1. Ca$_6$FeN$_5$ (space group P6$_3$/mcm), (10-12)-oriented surface, Ca termination above N, Ca, N, Ca and Fe: r2SCAN outer atoms move out from slab middle (Ca) -0.06 Å
2. CrH$_2$ (space group I4/mmm), (100)-oriented surface, CrH$_2$ termination above CrH$_2$: r2SCAN outer atoms move out from slab middle (H) 0.04 Å, outer atoms move out from slab middle (Cr) -0.13 Å
3. Fe$_6$Si (space group R-3m), (10-11)-oriented surface, half a layer of Si termination above Fe: r2SCAN outer atoms move out from slab middle (Si) -0.23 Å
4. ScS (space group P63/mmc), (10-11) surface, ending in half a plane of S over S and Sc: r2SCAN outer atoms move out from slab middle (S) 0.04 Å
5. La$_2$Pd$_3$Al$_5$ (space group Ibam), (010)-oriented surface, Al termination above LaPd: r2SCAN outer atoms move out from slab middle (Al) -0.62 Å
6. La$_3$BO$_3$N$_2$ (space group Pnma), (101)-oriented surface, LaN termination above O: r2SCAN outer atoms move out from slab middle (N) -0.03 Å, outer atoms move out from slab middle (La) -0.19 Å
7. Zr2Co6B (space group Fm-3m), (111) surface, ending in ZrCo3 over B: r2SCAN outer atoms move out from slab middle (Zr) 0.01 Å, outer atoms move out from slab middle (Co) 0.00 Å
8. Cu$_2$MgGeSe$_4$ (space group I-42m), (101)-oriented surface, half a layer of Mg termination above Se: r2SCAN outer atoms move out from slab middle (Mg) -1.68 Å
9. WMnB (space group Pnma), (100) surface, ending in B over Mn: r2SCAN outer atoms move out from slab middle (B) -0.24 Å
10. NaSrBO3 (space group P21/c), (001) surface, ending in Na over O: r2SCAN outer atoms move out from slab middle (Na) -0.12 Å
11. 1:2 ordered perovskite Ba$_3$NiNb$_2$O$_9$, (01-12)-oriented surface, half a layer of O termination above Ba: r2SCAN+U outer atoms move out from slab middle (O) 0.39 Å
12. ScNi (space group Pm-3m), (111)-oriented surface, half a layer of Ni termination above Sc: r2SCAN outer atoms move out from slab middle (Ni) -0.49 Å
13. CaGe(PO$_4$)$_2$ (space group C2/m), (001)-oriented surface, half a layer of Ca termination above O: r2SCAN outer atoms move out from slab middle (Ca) -0.41 Å
14. SnHgAg2Te2Se2 (100) (space group C2), outermost layer half a layer of Ag, subsurface Te: r2SCAN+rVV10 outer atoms move out from slab middle (Ag) -1.32 Å
15. chalcopyrite MgGeSb$_2$, (001)-oriented surface, half a layer of Sb termination above MgGe: r2SCAN+rVV10 outer atoms move out from slab middle (Sb) 0.15 Å
16. HfZr$_2$Si$_2$ (space group P4/mbm), (100)-oriented surface, half a layer of Hf termination above Si: r2SCAN outer atoms move out from slab middle (Hf) -0.17 Å
17. Ca$_2$Pt$_2$Cd (space group Immm), (001)-oriented surface, Ca termination above Pt$_2$Cd: r2SCAN outer atoms move out from slab middle (Ca) -0.17 Å
18. monoclinic SrAl$_2$O$_4$, (100)-oriented surface, O termination above 2 O: r2SCAN outer atoms move out from slab middle (O) -0.33 Å
19. CsCN$_5$ (space group P2$_1$/c), (10-2)-oriented surface, half a layer of N termination above N: r2SCAN outer atoms move out from slab middle (N) 0.25 Å
20. ordered ZnTe$_{0.2}$Se$_{0.8}$ (space group I-4m2), (1110)-oriented surface, Zn$_5$TeSe$_4$ termination above Zn$_5$TeSe$_4$: r2SCAN outer atoms move out from slab middle (Se) 0.11 Å, outer atoms move out from slab middle (Te) 0.37 Å
21. Nb$_{10}$Si$_7$ (space group P-31m), (10-10)-oriented surface, 2 Si termination above 2 Nb: r2SCAN outer atoms move out from slab middle (Si) -0.02 Å
22. Gd$_2$Ti$_4$O$_{11}$ (space group C2/c), (10-1)-oriented surface, O termination above O and Gd: r2SCAN outer atoms move out from slab middle (O) -0.10 Å
23. TaMn$_2$B$_4$ (space group Immm), (112)-oriented surface, B termination above MnB: r2SCAN outer atoms move out from slab middle (B) -0.10 Å
24. (001) Rb3SmP2S8 surface (space group P2_1), Rb termination above S: r2SCAN+rVV10 outer atoms move out from slab middle (Rb) -0.28 Å